DFT results

formula & case & theory & force on the MoO group directed back towards the surface at 95.3 fs [eV/Å] & force on the MoO group directed back towards the surface at 118.99 fs [eV/Å] & force on the MoO group directed back towards the surface at 144.76 fs [eV/Å] & force on the MoO group directed back towards the surface at 183.36 fs [eV/Å] & force on the MoO group directed back towards the surface at 220.67 fs [eV/Å] \\
\hline
monolayer of MoS2, then modified (S replaced by O: 2.9 per nm²) & recoil ejection of MoO from the surface, kick along the outward normal to the group MoO as a whole with ligands that it shared with its neighbours, which has 4 Mo-S, 1 Mo-O and 2 O-Mo bonds to the surface and whose Mo lies 1.66 Å below the highest atom, 1.40 nm² cell at 0 K, one trajectory after a recoil of 19.29 eV & r2SCAN molecular dynamics & 5.34 & 0.42 & 2.68 & -0.85 & 0.61 \\